1. ZnAu6Cu2 (C2/m, no. 12): r2SCAN average interband ε₂ between 800 and 2500 nm 33
2. ZnPd5Sc2 (Pbam, no. 55): r2SCAN average interband ε₂ between 800 and 2500 nm 29
3. Pt2Pd6Sb (Immm, no. 71): r2SCAN average interband ε₂ between 800 and 2500 nm 53
4. In5Rh6La (Cmmm, no. 65): r2SCAN average interband ε₂ between 800 and 2500 nm 29
5. PtNiHfMg (F-43m, no. 216): r2SCAN average interband ε₂ between 800 and 2500 nm 50
6. MoTi2B2 (P4/mbm, no. 127): r2SCAN average interband ε₂ between 800 and 2500 nm 30
7. NiTiB3 (Cmcm, no. 63): r2SCAN average interband ε₂ between 800 and 2500 nm 27
8. Al4Ti8C3O (P-3m1, no. 164): r2SCAN average interband ε₂ between 800 and 2500 nm 30
9. AuCu (C2/m, no. 12): r2SCAN average interband ε₂ between 800 and 2500 nm 26
10. FePd4Cu (Cmmm): r2SCAN average interband ε₂ between 800 and 2500 nm 40
11. CrNb2Si2 (P4/mbm, no. 127): r2SCAN average interband ε₂ between 800 and 2500 nm 29
12. IrRuNiNb (Pmmm, no. 47): r2SCAN average interband ε₂ between 800 and 2500 nm 39
13. Sr5Ge7 (P-62m, no. 189): r2SCAN average interband ε₂ between 800 and 2500 nm 15
14. Ir5WSc2B2 (P4/mbm, no. 127): r2SCAN average interband ε₂ between 800 and 2500 nm 18
15. PtPd2Mg3 (P-3m1, no. 164): r2SCAN average interband ε₂ between 800 and 2500 nm 24
16. As3P (Cmcm, no. 63): r2SCAN average interband ε₂ between 800 and 2500 nm 37
17. Ta6NiRh5 (Immm): r2SCAN average interband ε₂ between 800 and 2500 nm 30
18. Pt2AuB2 (I4/mmm): r2SCAN average interband ε₂ between 800 and 2500 nm 3.4
19. IrRuV (Cmcm, no. 63): r2SCAN average interband ε₂ between 800 and 2500 nm 63
20. Pd5Si (C2/m, no. 12): r2SCAN average interband ε₂ between 800 and 2500 nm 35
21. Al2Au3Ag2 (C2/m, no. 12): r2SCAN average interband ε₂ between 800 and 2500 nm 34
22. RhZr2Ge2 (C2/m, no. 12): r2SCAN average interband ε₂ between 800 and 2500 nm 27
23. Pt8YSb2 (C2/m, no. 12): r2SCAN average interband ε₂ between 800 and 2500 nm 48
24. CoTe2 (cobalt ditelluride) (P63mc, no. 186): r²SCAN+rVV10 average interband ε₂ between 800 and 2500 nm 25